DFT results

When stishovite (SiO2) in P42/mnm (at 8 GPa) is calculated with non-SCC DFTB (tight binding) (remark: doubtful: it includes the strain energy of another functional's geometry), the enthalpy with the Ibam phase taken as zero is -658.0 meV per atom.